Computed values

We ran PBE on Sc₃CuC₄ (Immm) and found that its mass density is 4.42 g/cm³, its energy relative to the most stable decomposition products is 33 meV/atom, its cohesion energy is 6.25 eV atom⁻¹ and its D(EF) is 0.42 per eV per atom.
When Cu₅Al (P-62m) is calculated with PBEsol, the electrical resistivity of a square nanowire 8 nm wide at room temperature is 11.1 uOhm cm.
When Nb₃ReCo₂ (P4/mmm) is calculated with r2SCAN, the mass density is 10.58 g/cm³, the energy relative to the most stable decomposition products is 18 meV/atom, the cohesion energy is 6.23 eV atom⁻¹ and the D(EF) is 0.43 per eV per atom.
When AlWSbO₆ (P3) is calculated with r2SCAN, the atomic volume is 13.2 Å3/atom.
We ran r2SCAN on PbZrSe3 (Pnma) and found that its mass density is 6.70 g/cm³, its energy relative to the most stable decomposition products is 66 meV/atom and its cohesion energy is 4.37 eV atom⁻¹.
When Sr₂BiNbO₆ (R3) is calculated with r2SCAN, at 0 K, by one route, the spontaneous electric polarisation (Ps) is 75.1 μC/cm².
We ran r2SCAN, of the electrons alone, at long wavelengths on NaAs₄O₆Br (P-31m) and found that its optical anisotropy Δn is 0.353 and its optical refractive index is 1.967.
We ran r2SCAN, from the optical spectrum on Li₂H (R-3m) and found that its plasma frequency of the Drude term is 4.82 eV.
We ran r2SCAN on Cu2CoRhO4 (P-3m1) and found that its enthalpy of formation is -0.92 eV atom⁻¹.
When Sn₃IrBO₃ (R3) is calculated with r2SCAN+rVV10, the calculated E_gap is 1.43 eV.
When PbTe (lead(II) telluride) (P-6m2) is calculated with r2SCAN+rVV10, the mass density is 8.07 g/cm³, the energy relative to the most stable decomposition products is 51 meV/atom and the cohesion energy is 3.24 eV atom⁻¹. In the lab, PbTe (Fm-3m) shows a density of 8.16 g/cm³ (300 K) and a cohesive energy of 465 kJ/mol (heats of formation).
When Tl2ZnGeTe4 (I-42m) is calculated with r2SCAN with spin-orbit coupling, the E_inv (r2SCAN, negative for inverted bands) is 1.05 eV.